transition-state theory with Eckart tunneling on ωB97M-V//ωB97X-D3(BJ) run on gas-phase silylation reaction SnCl₄ + Si₂H₆ → Sn(SiH₃)Cl₃ + SiH₃Cl (remark: not checked against measurements) finished: log10 of the per-collision reaction probability at 100 °C in the high-pressure limit = -28.6, log10 of the per-collision reaction probability at 200 °C in the high-pressure limit = -23.6, log10 of the per-collision reaction probability at 300 °C in the high-pressure limit = -20.3, log10 of the per-collision reaction probability at 400 °C in the high-pressure limit = -17.9
transition-state theory with Eckart tunneling on ωB97M-V//ωB97X-D3(BJ) run on gas-phase reaction Ni(dmap)2 + H → Ni(CH₃N(CH₃)CH₂CH(CH₂)O)(dmap) + H₂, dmap: 1-dimethylamino-2-propoxide (remark: not checked against measurements; spin-contaminated) finished: log10 of the per-collision reaction probability at 100 °C in the high-pressure limit = -7.3, log10 of the per-collision reaction probability at 200 °C in the high-pressure limit = -6.2, log10 of the per-collision reaction probability at 300 °C in the high-pressure limit = -5.5, log10 of the per-collision reaction probability at 400 °C in the high-pressure limit = -4.9
transition-state theory with Eckart tunneling on ωB97M-V//ωB97X-D3(BJ) run on gas-phase protolysis RuCp2 + N2H4 → Ru(NH2NH)Cp + CpH (remark: this method missed its lab check on rates; part of the path wasn't followed, so the barrier may be higher) finished: log10 of the per-collision reaction probability at 100 °C in the high-pressure limit = -32.7, log10 of the per-collision reaction probability at 200 °C in the high-pressure limit = -26.8, log10 of the per-collision reaction probability at 300 °C in the high-pressure limit = -22.9, log10 of the per-collision reaction probability at 400 °C in the high-pressure limit = -20.1
transition-state theory with Eckart tunneling on ωB97M-V//ωB97X-D3(BJ) run on HfCl₄ + N₂H₄ → Hf(NH₂NH)Cl₃ + HCl (gas-phase protonolysis) (remark: this method missed its lab check on rates) finished: log10 of the per-collision reaction probability at 100 °C in the high-pressure limit = -6.5, log10 of the per-collision reaction probability at 200 °C in the high-pressure limit = -6.1, log10 of the per-collision reaction probability at 300 °C in the high-pressure limit = -5.8, log10 of the per-collision reaction probability at 400 °C in the high-pressure limit = -5.6
transition-state theory with Eckart tunneling on ωB97M-V//ωB97X-D3(BJ) run on gas-phase reaction MoOF4 + cyclo[OSiH2OSiH2] → MoO(OSiH2OSiH2F)F3, second reactant: a molecular model of a siloxane ring of two Si; surface modeled: silica (remark: not checked against measurements; overstated, as the saddle lies below the reactants) finished: log10 of the per-collision reaction probability at 100 °C in the high-pressure limit = -1.0, log10 of the per-collision reaction probability at 200 °C in the high-pressure limit = -1.9, log10 of the per-collision reaction probability at 300 °C in the high-pressure limit = -2.4, log10 of the per-collision reaction probability at 400 °C in the high-pressure limit = -2.8
transition-state theory on HSE06-D3(BJ)//r2SCAN+rVV10 run on amorphous Al₂O₃ film surface with an areal OH density of 7.2/nm², reaction [C4H12NSi]* + Mo(PhEt)2 → [C4H12NSi]Mo(PhEt)* + PhEt (Mo(PhEt)2 = bis(ethylbenzene)molybdenum) at a full inhibitor layer of bis(dimethylamino)dimethylsilane (bound by SiMe2(NMe2)2 + H* → SiC4H12N* + C2H7N; 1.8 per nm²), 1.11 nm² slab cell, gas phase at 10 Pa (remark: not checked against measurements; from a constrained structure, not a true saddle; one patch of a glass that a learned potential made; the slab has a lower form; with estimated vibrations) finished: log10 of the reactive sticking coefficient at 250 °C = -21.3
transition-state theory on r2SCAN+rVV10 run on amorphous WO3 with 4.1 OH per nm² (a model of tungsten's native oxide), reaction O-H* + Hf(NMe2)4 → O-Hf(NMe2)3* + HNMe2 (Hf(NMe2)4 = tetrakis(dimethylamido)hafnium) at a full inhibitor layer of trimethoxy(propyl)silane (bound by Si(nPr)(OMe)3 + H* → SiC5H13O2* + CH4O; 2.0 per nm²), 1.46 nm² cell, gas at 10 Pa (remark: not checked against measurements; from a constrained structure, not a true saddle; one patch of a glass that a learned potential made; with estimated vibrations) finished: log10 of the reactive sticking coefficient at 250 °C = -13.9
transition-state theory on optB88-vdW//r2SCAN+rVV10 run on amorphous MoO3 with 4.1 OH per nm² (a model of molybdenum's native oxide), reaction O-H* + MoO2Cl2 → O-MoO2Cl* + HCl at a full inhibitor layer of aniline (bound by aniline + OH* → C6H6N* + H2O; 2.7 per nm²), less one molecule per cell,, 1.46 nm² cell, gas at 10 Pa (remark: not checked against measurements; from a constrained structure, not a true saddle; one patch of a glass that a learned potential made; with estimated vibrations) finished: log10 of the reactive sticking coefficient at 400 °C = -2.6
transition-state theory with Eckart tunneling on ωB97M-V//ωB97X-D3(BJ) run on gas-phase ligand exchange Ni(EtCp)2 + AlH3 → NiH(EtCp) + AlH2(EtCp) (remark: not checked against measurements; in ωB97M-V at 300 °C it's limited by the products' separation, so only an upper bound; overstated, as the saddle lies below the reactants) finished: log10 of the per-collision reaction probability at 100 °C in the high-pressure limit = -8.6, log10 of the per-collision reaction probability at 200 °C in the high-pressure limit = -6.2, log10 of the per-collision reaction probability at 300 °C in the high-pressure limit = -4.9, log10 of the per-collision reaction probability at 400 °C in the high-pressure limit = -4.5
transition-state theory with Eckart tunneling on ωB97M-V//ωB97X-D3(BJ) run on gas-phase protolysis Ru(C2H5)Cp(CO)2 + HI → Ru(C2H5)I(CO)2 + CpH (remark: this method missed its lab check on rates) finished: log10 of the per-collision reaction probability at 100 °C in the high-pressure limit = -20.3, log10 of the per-collision reaction probability at 200 °C in the high-pressure limit = -17.0, log10 of the per-collision reaction probability at 300 °C in the high-pressure limit = -14.8, log10 of the per-collision reaction probability at 400 °C in the high-pressure limit = -13.2
transition-state theory on rev-vdW-DF2//r2SCAN+rVV10 run on bare W(110), reaction AlCl3 → AlCl2* + Cl* at a full inhibitor layer of butanethiol (bound by BuSH → C4H9* + S* + ½ H2; 2.7 per nm²), less one molecule per cell,, 1.48 nm² cell, gas at 10 Pa (remark: not checked against measurements; an upper limit; with estimated vibrations) finished: log10 of the reactive sticking coefficient at 250 °C = 0.0
transition-state theory on rev-vdW-DF2//r2SCAN+rVV10 run on clean TiN(100) surface, reaction Hf(NMe2)4 → C8H23HfN4* + H* (by C-H scission, on the surface's metal atoms; Hf(NMe2)4 = tetrakis(dimethylamido)hafnium) at a full inhibitor layer of 3-hexyne (bound by hexyne → C6H9* + ½ H2; 2.8 per nm²), 1.78 nm² slab cell, gas phase at 10 Pa (remark: not checked against measurements; from a constrained structure, not a true saddle; with estimated vibrations) finished: log10 of the reactive sticking coefficient at 250 °C = -22.5
transition-state theory with Eckart tunneling on ωB97M-V//ωB97X-D3(BJ) run on vapor-phase ligand metathesis of WOF₄ with AlH₃ giving WH(O)F₃ and AlH₂F (remark: not checked against measurements; in ωB97M-V at 300 °C it's limited by collisions, so only an upper bound; overstated, as the saddle lies below the reactants) finished: log10 of the per-collision reaction probability at 100 °C in the high-pressure limit = 0.0, log10 of the per-collision reaction probability at 200 °C in the high-pressure limit = 0.0, log10 of the per-collision reaction probability at 300 °C in the high-pressure limit = 0.0, log10 of the per-collision reaction probability at 400 °C in the high-pressure limit = 0.0
transition-state theory with Eckart tunneling on ωB97M-V//ωB97X-D3(BJ) (ωB97X-V for some structures) run on the gas-phase ligand exchange WOCl4 + AlH3 → WH(O)Cl3 + AlH2Cl (remark: not checked against measurements; in ωB97M-V at 300 °C it's limited by collisions, so only an upper bound; overstated, as the saddle lies below the reactants) finished: log10 of the per-collision reaction probability at 100 °C in the high-pressure limit = 0.0, log10 of the per-collision reaction probability at 200 °C in the high-pressure limit = 0.0, log10 of the per-collision reaction probability at 300 °C in the high-pressure limit = 0.0, log10 of the per-collision reaction probability at 400 °C in the high-pressure limit = 0.0
transition-state theory with Eckart tunneling on ωB97M-V//ωB97X-D3(BJ) run on gas-phase ligand exchange Ir(acac)(CO)2 + SiH(CH3)3 → IrH(CO)2 + Si(CH3)3(OC(CH3)(CHC(CH3)(O))), acac: acetylacetonate (remark: not checked against measurements) finished: log10 of the per-collision reaction probability at 100 °C in the high-pressure limit = -19.6, log10 of the per-collision reaction probability at 200 °C in the high-pressure limit = -16.7, log10 of the per-collision reaction probability at 300 °C in the high-pressure limit = -14.9, log10 of the per-collision reaction probability at 400 °C in the high-pressure limit = -13.5
transition-state theory with Eckart tunneling on ωB97M-V//ωB97X-D3(BJ) run on the gas-phase oxidative addition IrCl3 + NH3 → IrH(NH2)Cl3 (remark: this method missed its lab check on rates; needs a change of spin, so may be far slower; may be far slower at low pressure; the pair may be trapped as a complex; strong spin-orbit coupling is left out) finished: log10 of the reactive fraction of collisions (spin-triplet route, 100 °C, infinite-pressure limit) = -4.9, log10 of the reactive fraction of collisions (spin-triplet route, 200 °C, infinite-pressure limit) = -4.8, log10 of the reactive fraction of collisions (spin-triplet route, 300 °C, infinite-pressure limit) = -4.8, log10 of the reactive fraction of collisions (spin-triplet route, 400 °C, infinite-pressure limit) = -4.7